Crystal & Symmetry & Theory & Net magnetic moment [μB per atom] \\
\hline
monoclinic TiFeZnLaO6 & Pc & r2SCAN+U & 0.00 \\
Mn2FeGe & F-43m & r2SCAN meta-GGA & 0.00 \\
cubic GaFe4Sb12 & Im-3 & r2SCAN meta-GGA & 0.00 \\
tetragonal Eu2H2IBr & P4mm & r2SCAN+rVV10 & 2.33 \\